Task: estimate the SevenNet-l3i5+D3(BJ) (machine-learned potential) result for rubidium potassium gallium hydride (RbKGa2H2) (Cm, no. 8).
Answer: KGaH–RbGaH mixing energy (R-3m endmembers as reference) 2.162 meV/atom